Simulation summary

DFT (r2SCAN) run on monoclinic MoPt3 in C2/m finished: formation energy = -0.31 eV per atom
DFT (r2SCAN) run on orthorhombic Sr2InN in Cmcm finished: formation energy = -0.65 eV per atom
DFT (r2SCAN) run on orthorhombic TiAl in Pmma finished: formation energy = -0.44 eV per atom [measured: TiAl (P4/mmm): formation enthalpy = -75 kJ/mol]
DFT (r2SCAN) run on CaMg7O8 in Fm-3m finished: formation energy = -2.94 eV per atom
r²SCAN+U run on Y8BiMn7O24 in P-1 finished: formation energy = -2.94 eV per atom
r²SCAN+U run on monoclinic Bi4Fe8O19 in P2/m finished: formation energy = -1.52 eV per atom
DFT (r2SCAN) run on tetragonal CaTh(PO4)2 in I-4m2 finished: formation energy = -3.22 eV per atom
r²SCAN+rVV10 run on monoclinic Cd14SnSe16 in Cm finished: formation energy = -0.67 eV per atom
DFT (r2SCAN) run on monoclinic Ti11Ta7Sn9C12 in Cm finished: formation energy = -0.70 eV per atom
hybrid DFT (HSE06) run on tetragonal Hf3SiO8 in I-42m finished: formation energy = -3.41 eV per atom
r²SCAN+rVV10 run on CdIn6SnTe8Se4 in P1 finished: formation energy = -0.44 eV per atom
DFT (r2SCAN) run on orthorhombic CrSi2 in Cccm, no spin finished: formation energy = -0.25 eV per atom [measured: CrSi2 (P6222): formation enthalpy = -77.4 kJ/mol (298.15 K)]
HSEsol run on trigonal Hg20BeS21 in P3 finished: formation energy = -0.30 eV per atom
DFT (r2SCAN) run on monoclinic Cu2CdGeSeS3 in Cm finished: formation energy = -0.49 eV per atom
DFT (r2SCAN) run on triclinic Rh5Ru2O12 in P-1 finished: formation energy = -0.94 eV per atom
r²SCAN+D4 run on monoclinic SbAs7S6 in Pm finished: formation energy = -0.13 eV per atom
r²SCAN+rVV10 run on trigonal LiBaTeI in P-3m1 finished: formation energy = -1.70 eV per atom
HSE06+D3 run on chalcopyrite ZnSnSb2 finished: formation energy = -0.05 eV per atom
DFT (r2SCAN) run on orthorhombic Ca2Au2O7 in Imma finished: formation energy = -1.23 eV per atom
DFT (r2SCAN) run on tetragonal ScSi in I41/amd finished: formation energy = -0.84 eV per atom
r²SCANh run on monoclinic Ca2LaSbO6 in P21/c finished: formation energy = -2.86 eV per atom
r²SCAN+U run on Ca10NiCr9O40 in I-4m2 finished: formation energy = -2.31 eV per atom
DFT (r2SCAN) run on tetragonal Nb5GaAs2 in I4/mcm finished: formation energy = -0.61 eV per atom
r²SCAN+rVV10 run on CuCdAlTe3 in Cm finished: formation energy = -0.42 eV per atom